Computed values

monoclinic Ti$_{2}$ZnCaO$_{6}$ [C2/c, monoclinic]
functional: DFT-r2SCAN
phonon free energy F$_{ph}$(50 K): 68 meV atom⁻¹
phonon free energy F$_{ph}$(100 K): 67 meV atom⁻¹
phonon free energy F$_{ph}$(200 K): 58 meV atom⁻¹
phonon free energy F$_{ph}$(298 K): 41 meV atom⁻¹
phonon free energy F$_{ph}$(600 K): -45 meV atom⁻¹
phonon free energy F$_{ph}$(1000 K): -214 meV atom⁻¹